Simulation summary

Compound & Symmetry & Case & Theory & Largest spin moment on one atom [μB] \\
\hline
LiVF3 & R-3 & -4.5% biaxial strain in the (0001) plane, other dimensions held & WC & 1.985 \\